* MoPd2 (space group R-3m), (0001) surface, 6.7 Å film: DFT-PBEsol WF 4.3 eV
* YMnVSi2 (space group I-4m2), neutral Si-on-Mn antisite, 25-atom cell, from the pure elements: rMS-RPBEl (remark: doubtful: it includes the strain energy of another functional's geometry) ΔEf 0.8 eV
* CoNiCu4 (space group R-3m), (11-20) surface plane, 5.7-Å-thick slab: DFT-PBEsol average nearest-neighbour interatomic distance 2.306 Å, slab thickness between the outermost nuclei 4.024 Å, closest atom–atom distance 2.281 Å
* Ti2Ni2Cu2InAl (space group P-4m2), neutral titanium vacancy (V_Ti) (14-fold site), 32-atom host supercell, chemical potentials taken from the elemental phases: r2SCAN+rVV10 ΔEf 2.3 eV
* Mg3Zn5Se4Te4 (space group Pm), lithium-for-zinc substitution (Li_Zn) (site 1 of 5), site fraction 1/10: DFT-HSE06 calculated maximum gap around the Fermi energy 1.909 eV, calculated highest occupied to lowest unoccupied eigenvalue gap 0.000 eV
* MgAu8Al2 (space group P-1), Si substituting for Al, 1 in 6: DFT-r2SCAN lattice parameter along the a axis 4.272 Å, cell parameter along the b axis 6.877 Å, unit cell dimension c 7.697 Å, average distance from the impurity site to the 12 nearest atoms 2.936 Å, lattice volume change on a per-atom basis 1.687 %
* GeSnSiC3 (space group P1): DFT-r2SCAN (remark: doubtful: the gap is so narrow that the bands may be inverted) hole effective mass mh* harmonically averaged over directions 0.417 mₑ
* BaMg2AuSi (space group I4mm), indium-for-gold substitution (In_Au), site fraction 1/5: rMS-RPBEl electronic DOS in a window of about ±0.4 eV centered on the Fermi energy 0.391 states/eV per atom
* AuCu4 (space group Immm), neutral gold on the copper site (Au_Cu) (next to 1 Au and 11 Cu), supercell size: 35 atoms: HISS electronic DOS in a window of about ±0.4 eV centered on the Fermi energy 0.209 states/eV per atom
* Mg4Ag5Bi (space group P4/mmm), (110) surface plane, 4.8-Å-thick slab: DFT-HSE06 WF 3.8 eV
* ZrAsS (space group Immm), (100) surface plane, 8.9-Å-thick slab: DFT-HSE06 (remark: doubtful: it includes the strain energy of another functional's geometry) E_surf 1.2 J/m²
* Y3Ag3Ga8 (space group C2/m), Ca substituting for Y (17-fold site), 1 in 6: AM05 (remark: doubtful: it includes the strain energy of another functional's geometry) substitutional energy 0.3 eV
* K2YScTe4 (space group P2/m), neutral yttrium vacancy (V_Y), supercell size: 32 atoms: DFT-r2SCAN (remark: doubtful: the moment doesn't fit the electron count, so bands are partly filled on this k-mesh) total magnetic moment per cell 2.15 μB, maximum local spin moment 0.331 μB
* wolframite-type MgWO4, yttrium-for-tungsten substitution (Y_W), site fraction 1/8: DFT-HSE06 lattice parameter along the a axis 4.731 Å, cell parameter along the b axis 5.738 Å, unit cell dimension c 4.988 Å, average distance from the impurity site to the 6 nearest atoms 2.224 Å, lattice volume change on a per-atom basis 3.277 %
* Be13AsTe12 (space group P1), far pair: r2SCAN+D3(BJ) (remark: doubtful) pair association energy (negative favors association) 0.013 eV
* Si5C3 (space group I-42m), antimony-for-silicon substitution (Sb_Si) (4-fold site), 10% Sb doping: DFT-HSE06 (remark: doubtful: the result may owe much to the strain of another method's geometry) calculated maximum gap around the Fermi energy 0.207 eV